Simulation summary

With DFT-r2SCAN, we obtain for Y3Ag2 (space group #55) a plasma frequency of 2.08 eV, a Fermi-surface rms average of vF of 2.45 ×10⁵ m/s, a ρλ of 30.9 ×10⁻¹⁶ Ω m², an ωp,min of 1.28 eV, a maximum plasma energy ħω_p of 2.92 eV and a ρλ product along the best axis of 17.0 ×10⁻¹⁶ Ω m².
Calculations on MgRh14Ir (space group #123) with DFT-r2SCAN yield a plasma frequency of 5.93 eV, a Fermi-surface rms average of vF of 4.12 ×10⁵ m/s, a ρλ of 6.47 ×10⁻¹⁶ Ω m², an ωp,min of 5.50 eV, a maximum plasma energy ħω_p of 6.13 eV and a ρλ product along the best axis of 6.21 ×10⁻¹⁶ Ω m².
Calculations on Cu5Au2Zn5 (space group C2/m) with DFT-r2SCAN yield a plasma frequency of 7.97 eV, a Fermi-surface rms average of vF of 11.2 ×10⁵ m/s, a ρλ of 8.97 ×10⁻¹⁶ Ω m², an ωp,min of 7.67 eV, a maximum plasma energy ħω_p of 8.16 eV and a ρλ product along the best axis of 8.48 ×10⁻¹⁶ Ω m².
Calculations on Sc5Ga2Sb (space group I4/mcm) with DFT-r2SCAN yield a plasma frequency of 2.05 eV, a Fermi-surface rms average of vF of 2.05 ×10⁵ m/s, a ρλ of 27.2 ×10⁻¹⁶ Ω m² and a spin polarization of the current of 39 %.
With DFT-r2SCAN, we obtain for Fe5Si (space group P-3m1) a plasma frequency of 5.19 eV, a Fermi-surface rms average of vF of 4.34 ×10⁵ m/s, a ρλ of 10.3 ×10⁻¹⁶ Ω m², an ωp,min of 4.19 eV, a maximum plasma energy ħω_p of 5.63 eV and a ρλ product along the best axis of 9.00 ×10⁻¹⁶ Ω m².
With DFT-r2SCAN, we obtain for PbPd2O4 (space group I41/a) a plasma frequency of 2.31 eV, a Fermi-surface rms average of vF of 2.25 ×10⁵ m/s, a ρλ of 22.7 ×10⁻¹⁶ Ω m², an ωp,min of 1.64 eV, a maximum plasma energy ħω_p of 2.58 eV and a ρλ product along the best axis of 18.0 ×10⁻¹⁶ Ω m².
With DFT-r2SCAN, we obtain for Ca2Pd2Ga (space group C2/c) a plasma frequency of 2.76 eV, a Fermi-surface rms average of vF of 5.26 ×10⁵ m/s, a ρλ of 36.9 ×10⁻¹⁶ Ω m², an ωp,min of 2.21 eV, a maximum plasma energy ħω_p of 3.60 eV and a ρλ product along the best axis of 23.7 ×10⁻¹⁶ Ω m².
With DFT-r2SCAN, we obtain for SrRh2GaGe (space group #129) a plasma frequency of 4.32 eV, a Fermi-surface rms average of vF of 5.83 ×10⁵ m/s, a ρλ of 15.8 ×10⁻¹⁶ Ω m², an ωp,min of 3.79 eV, a maximum plasma energy ħω_p of 4.57 eV and a ρλ product along the best axis of 13.6 ×10⁻¹⁶ Ω m².
Calculations on CaAu5 (space group #216) with DFT-r2SCAN yield a plasma frequency of 4.62 eV, a Fermi-surface rms average of vF of 8.15 ×10⁵ m/s and a ρλ of 19.8 ×10⁻¹⁶ Ω m².
Calculations on Ni6ZnGa (space group P4/mmm) with DFT-r2SCAN yield a plasma frequency of 4.90 eV, a Fermi-surface rms average of vF of 4.22 ×10⁵ m/s, a ρλ of 9.76 ×10⁻¹⁶ Ω m², an ωp,min of 4.79 eV, a maximum plasma energy ħω_p of 4.96 eV and a ρλ product along the best axis of 9.70 ×10⁻¹⁶ Ω m².
With DFT-r2SCAN, we obtain for Sr5Zn2Bi (space group #140) a plasma frequency of 2.13 eV, a Fermi-surface rms average of vF of 2.90 ×10⁵ m/s, a ρλ of 36.1 ×10⁻¹⁶ Ω m², an ωp,min of 1.50 eV, a maximum plasma energy ħω_p of 2.38 eV and a ρλ product along the best axis of 31.0 ×10⁻¹⁶ Ω m².
With DFT-r2SCAN, we obtain for Y4Ru2Pt (space group #166) a plasma frequency of 3.32 eV, a Fermi-surface rms average of vF of 4.60 ×10⁵ m/s, a ρλ of 21.4 ×10⁻¹⁶ Ω m², an ωp,min of 2.98 eV, a maximum plasma energy ħω_p of 3.48 eV and a ρλ product along the best axis of 19.6 ×10⁻¹⁶ Ω m².
Calculations on Mg2MnTaN4 (space group P2/m) with DFT-r2SCAN yield a plasma frequency of 2.21 eV, a Fermi-surface rms average of vF of 3.37 ×10⁵ m/s, a ρλ of 36.1 ×10⁻¹⁶ Ω m², an ωp,min of 1.70 eV, a maximum plasma energy ħω_p of 2.60 eV and a ρλ product along the best axis of 28.0 ×10⁻¹⁶ Ω m².
Calculations on Hf2As (space group #62) with DFT-r2SCAN yield a plasma frequency of 3.19 eV, a Fermi-surface rms average of vF of 3.88 ×10⁵ m/s, a ρλ of 19.2 ×10⁻¹⁶ Ω m², an ωp,min of 2.21 eV, a maximum plasma energy ħω_p of 4.21 eV and a ρλ product along the best axis of 11.0 ×10⁻¹⁶ Ω m².
With DFT-r2SCAN, we obtain for CaAg2Ge (space group Cm) a plasma frequency of 3.17 eV, a Fermi-surface rms average of vF of 4.88 ×10⁵ m/s, a ρλ of 25.7 ×10⁻¹⁶ Ω m², an ωp,min of 2.51 eV, a maximum plasma energy ħω_p of 4.06 eV and a ρλ product along the best axis of 16.3 ×10⁻¹⁶ Ω m².
With DFT-r2SCAN, we obtain for YVGe (space group P4/nmm) a plasma frequency of 3.07 eV, a Fermi-surface rms average of vF of 4.24 ×10⁵ m/s, a ρλ of 22.7 ×10⁻¹⁶ Ω m², an ωp,min of 1.75 eV, a maximum plasma energy ħω_p of 3.55 eV and a ρλ product along the best axis of 17.2 ×10⁻¹⁶ Ω m².